Simulation summary

compound  case  method  remark  P+ surface electron affinity [eV]
isolated slab with 8 metal-atom layers built from bulk ferroelectric Pca21 ZrO₂ in the (011) orientation  polar axis ∥ c, 1 (3 O → 2 N)/38 Å² per face  r2SCAN+rVV10  not checked against measurements; the k-mesh can miss a band edge  2.49